evGW0@PBEsol run on ZnY2SnN4 (space group I-42m) finished: calculated band gap = 1.4 eV
PBEsol run on BSiSbN4 (space group R3) finished: calculated band gap = 2.4 eV
DD-r²SCANH run on BaTl2Se2O8 (space group R-3m), +1.8% [0001]/[11-20] shear strain finished: calculated band gap = 6.9 eV
r2SCAN run on W6Ni7 (space group R-3m) finished: calculated band gap = 0.0 eV
mBEEF run on ScHf3C2Te2 (space group P3m1) finished: calculated band gap = 0.0 eV
evGW0@r²SCAN run on AgAuCl4 (space group C2/m), +4.5% uniaxial strain parallel to [001] finished: calculated band gap = 3.1 eV
HSE06 run on hexagonal WC (space group P-6m2), +0.75% biaxial strain in the (11-20) plane finished: calculated band gap = 0.0 eV; vs observed: unstrained WC (P-6m2): band gap 0 eV (a metal, no gap)
HSE06@PBE run on In2Si2O7 (space group C2/m) finished: calculated band gap = 4.7 eV
HSE06 run on sinoite (Si2N2O), +1.2% [100]/[001] shear strain finished: calculated band gap = 6.6 eV
HSE06+D3(BJ) run on C14H14N4O4 (space group P-1), at 1 GPa (remark: doubtful: the cell isn't fully relaxed) finished: calculated band gap = 3.1 eV
HSE06 run on CrFBr2 (space group Immm), with the lattice vectors of CrFCl2 finished: calculated band gap = 2.5 eV
r²SCANh run on LaIrH6 (space group R-3m) finished: calculated band gap = 3.6 eV